Simulation summary

According to MACE-MPA-0 (machine-learned potential), Na2TaNbO6 (No. 148) has an atomic volume of 12.3 Å³ per atom.
According to DFT (LDA), the (010) surface of ZrTiO4 (Pc) (9.8 Å film) has a surface energy of 1.23 J/m².
At the HSE06@PBE level, a 2D sheet of Bi4Se5Te (No. 12) (number of layers: 1) shows a calculated lowest direct band-gap energy E_dir of 1.868 eV.
According to SevenNet-0 (machine-learned potential), orthorhombic tungsten monophosphide(100) surface (film thickness 11.5 Å) has a surface energy of 1.65 J/m².
According to SevenNet-0 (machine-learned potential), Bi_Sb in costibite cobalt sulfoantimonide (1 of 8 replaced) has a ΔE_sub of 0.58 eV.
At the PET-OMAD-S (machine-learned potential) level, v_Mg× (site 4 of 7) in Mg14MoGa (No. 38) (32-site supercell, all Δμ = 0 relative to the elemental phases) shows a formation enthalpy of 0.84 eV.
According to DFT-PBE, cesium hexafluorostannate(IV) (Cs2SnF6) (No. 164) has a density ρ of 4.404 g/cc, a nearest-neighbor distance averaged over all atoms of 2.285 Å, a lattice constant a of 6.451 Å, a c-axis lattice parameter of 5.214 Å and a mean bond length at the Cs site for 12-fold coordination of 3.292 Å.
According to PET-OMat-S (machine-learned potential), CsRb4Ca2As3 (No. 139) has an atomic volume of 38.1 Å³ per atom.
At the HSEsol level, O1-nickel(IV) oxide shows a calculated VBM–CBM gap of 2.20 eV.
At the DFT-PBE level, the (001) surface of MgZnO2 (I41/amd) (6.5 Å film) shows a surface energy of 0.71 J/m².
At the DFT-PBE level, Y substituting for Sr in BaSrNb2O6 (Fm-3m) (1 in 4) shows a lattice constant a of 8.202 Å, an average of the 12 shortest interatomic distances from the doping site of 2.852 Å and a lattice volume change on a per-atom basis of 0.323 %.
At the DFT-HSE06 level, SnSi5C6 (No. 156) shows a calculated largest E_g near the Fermi energy of 1.542 eV and a calculated energy gap between occupied and unoccupied states of 1.542 eV.
At the PBE+D3(BJ) level, Ge3As4 (No. 215) shows a formation enthalpy of 0.02 eV atom⁻¹.
According to DFT-PBEsol, Si2GeC (No. 115) has an atomic volume of 15.0 Å³ per atom.
According to rVV10, SnGeSeTe (No. 6) has a Voigt–Reuss–Hill shear modulus of 12.65 GPa, a VRH-averaged elastic modulus E of 32.62 GPa and a ν (Hill average) of 0.290.
According to MS2, C_N (site 1 of 6) in TiTaNb4N6 (No. 156) (16.7% C-doped) has a DOS within ~0.4 eV of E_F of 0.352 states/eV per atom.